Computed values

crystal & space group & case & method & result \\
\hline
cubic RuTi & Pm-3m & one N atom captured by the Ru monovacancy, N next to 1 Ru and 4 Ti & r²SCAN & shortest N-Ru interatomic distance 2.01 angstrom; shortest N-Ti interatomic distance 2.03 angstrom; N–vacancy distance (vacancy on the nearest ideal Ru site) 1.34 angstrom \\
hexagonal Ru & P63/mmc & Al_Ru-N_i pair, 96-site supercell, 1.99 Å apart, sharing 2 host neighbours, N beside 5 Ru & r²SCAN & shortest N-Ru interatomic distance 2.00 angstrom \\